## NbRuSi in P4/nmm
r²SCAN results
resistivity from phonons at 300 K (in the basal plane): 32.65 μΩ cm
resistivity from phonons at 300 K (along c): 76.41 μΩ cm
electron-phonon coupling constant λ: 0.645
electrons' mean free path at 300 K: 2.922 nm

## Ag<sub>2</sub>CuPt in P4mm
r²SCAN results
resistivity from phonons at 300 K (in the basal plane): 3.475 μΩ cm
resistivity from phonons at 300 K (along c): 3.965 μΩ cm
electron-phonon coupling constant λ: 0.167
electrons' mean free path at 300 K: 28.99 nm

## PtCd5 in P-62m, on the lattice of PtAg5
r²SCAN results
resistivity from phonons at 300 K (in the basal plane): 4.608 μΩ cm
resistivity from phonons at 300 K (along c): 3.964 μΩ cm
electron-phonon coupling constant λ: 0.212
electrons' mean free path at 300 K: 24.22 nm

## CuBaGe<sub>3</sub> in I4mm
r²SCAN results
resistivity from phonons at 300 K (in the basal plane): 10.77 μΩ cm
resistivity from phonons at 300 K (along c): 75.52 μΩ cm
electron-phonon coupling constant λ: 0.302
electrons' mean free path at 300 K: 14.34 nm